First-principles data

Q: What does r²SCAN give for SrCaZr$_{2}$O$_{6}$ (Fm$\bar{3}$m, no. 225)?
A: The electron effective mass is 0.52 mₑ.

Q: What does GGA-PBEsol give for VPtNi (Pmmm, no. 47) (+3% biaxial strain in the (001) plane, other dimensions held)?
A: The density of states N(E) averaged over approximately E$_{F}$ ± 0.2 eV is 0.895 states/eV per atom, the energy difference ΔE with respect to the unstrained lattice is 39.53 meV per atom and the average in-plane stress (tensile positive) is 15.32 GPa.